Computed values

We ran r2SCAN molecular dynamics on a lattice Sb atom given an initial recoil energy in GaSb (space group F-43m) (13.1 eV transferred to an atom coordinated to 4 Ga, single event, 144 atoms per cell, 0 K, initial momentum along [0.75 0.4 1], 54° off the direction to a bonded atom, Sb lying 4.1 Å downrange at a lateral offset of 1.4 Å) and found that its PKA displacement magnitude Δr(t = 7.68 fs) is 0.35 Å, its PKA displacement magnitude Δr(t = 10.19 fs) is 0.46 Å, its PKA displacement magnitude Δr(t = 15.32 fs) is 0.68 Å, its PKA displacement magnitude Δr(t = 23.34 fs) is 1.02 Å, its PKA displacement magnitude Δr(t = 34.66 fs) is 1.46 Å and its PKA displacement magnitude Δr(t = 53.19 fs) is 2.12 Å. We ran r2SCAN molecular dynamics on a recoiling Se atom in WSe2 (2H polytype, bonded to 3 W, 150-atom cell at 0 K, at r2SCAN+rVV10's lattice, kicked about 3° off [10-10], 65° from pointing at a bonded neighbour, on a line that passes 1.5 Å from the W atom 3.9 Å ahead, one trajectory after a recoil of 51.4 eV) and found that its PKA displacement magnitude Δr(t = 695.35 fs) is 6.42 Å and its PKA displacement magnitude Δr(t = 1040.34 fs) is 6.70 Å. We ran r2SCAN molecular dynamics on a lattice C atom given an initial recoil energy in SiC (space group P6_3mc) (single 51.4 eV recoil event, 4H structure, one of the nonequivalent lattice sites, 4-fold coordinated by Si, 192-atom simulation cell, T = 0 K, initial velocity along [0.45 0.55 -1 0.12] at 26° to a nearest-neighbor direction, aimed 0.8 Å wide of the C atom 3.0 Å ahead) and found that its PKA displacement magnitude Δr(t = 271.04 fs) is 2.61 Å. When a recoiling In atom in InGaAs2 (CuAu-ordered zinc blende structure, bonded to 4 As, 144-atom cell at 0 K, kicked about 3° off [100], 56° from pointing at a bonded neighbour, on a line that passes 1.9 Å from the As atom 4.5 Å ahead, one trajectory after a recoil of 18.8 eV) is calculated with r2SCAN molecular dynamics, the PKA displacement magnitude Δr(t = 835.47 fs) is 5.79 Å. When a lattice N atom given an initial recoil energy in BN (space group F-43m) (29.7 eV transferred to an atom coordinated to 4 B, single event, 184 atoms per cell, 0 K, initial momentum along [1 0.08 0.09], 55° off the direction to a bonded atom, N lying 3.6 Å downrange at a lateral offset of 0.5 Å) is calculated with r2SCAN molecular dynamics, the PKA displacement magnitude Δr(t = 25.77 fs) is 2.35 Å, the PKA displacement magnitude Δr(t = 39.66 fs) is 2.63 Å, the PKA displacement magnitude Δr(t = 57.88 fs) is 2.89 Å, the PKA displacement magnitude Δr(t = 88.25 fs) is 3.01 Å and the PKA displacement magnitude Δr(t = 129.63 fs) is 3.06 Å. We ran r2SCAN molecular dynamics on a lattice S atom given an initial recoil energy in WS2 (2H structure, 3-fold W coordination, 150 atoms per simulation cell, 0 K, r2SCAN+rVV10 lattice, initial velocity ≈3° from [000-1] and 128° from one of the atom's outgoing bond vectors, along a line missing the W 4.7 Å ahead by 0.2 Å, single 9.09 eV recoil event) and found that its PKA displacement magnitude Δr(t = 42.52 fs) is 1.92 Å, its PKA displacement magnitude Δr(t = 58.44 fs) is 2.05 Å, its PKA displacement magnitude Δr(t = 90.29 fs) is 1.99 Å, its PKA displacement magnitude Δr(t = 132.76 fs) is 1.87 Å, its PKA displacement magnitude Δr(t = 196.1 fs) is 2.21 Å and its PKA displacement magnitude Δr(t = 296.95 fs) is 2.15 Å. We ran r2SCAN molecular dynamics on a lattice Sb atom given an initial recoil energy in AlSb (space group F-43m) (E_PKA = 14.3 eV, one run, T = 0 K, 144 atoms, CN = 4 (Al), initial velocity along [0.32 -0.48 1], 26° off the PKA→bonded neighbor vector, impact parameter b = 1.2 Å to Al 2.4 Å ahead) and found that its PKA displacement magnitude Δr(t = 76.36 fs) is 2.41 Å, its PKA displacement magnitude Δr(t = 117.1 fs) is 3.08 Å, its PKA displacement magnitude Δr(t = 170.67 fs) is 3.54 Å, its PKA displacement magnitude Δr(t = 258.32 fs) is 3.42 Å, its PKA displacement magnitude Δr(t = 384.94 fs) is 2.48 Å and its PKA displacement magnitude Δr(t = 576.07 fs) is 0.14 Å.